DFT results

When the reaction C3H9OSi* + H* → C3H10OSi at a full inhibitor layer of hexamethyldisilazane (bound by SiMe3(NHSiMe3) + H* → SiC3H9* + SiC3H11N; 0.7 per nm²) on methylated amorphous SiO2 with 2.8 Si-CH3/nm² and 1.4 OH/nm² (model of SiOCH) (1.45 nm² supercell) is calculated with rev-vdW-DF2//r²SCAN+rVV10 (remark: r2SCAN+rVV10 missed its lab check on layers' densities and losses; from a constrained structure, not a true saddle; one patch of a glass that a learned potential made; the products lie above the transition state; the saddle may be that of another motion; the slab may have a lower form), the reaction barrier is 5.23 eV.
When the reaction SiH3CH3(g) → SiH2CH3* + H* (dissociative adsorption) at the two atoms of one dimer (bare Si and bare Si) on otherwise H-covered Si(001)-2×1 (2.36 nm² cell) is calculated with RPBE//r²SCAN+rVV10 (remark: r2SCAN+rVV10 missed its lab check on barriers), the activation barrier relative to the adsorbed state is 0.31 eV, the transition-state energy relative to the separated reactants is 0.32 eV and the E_a,rev is 2.03 eV.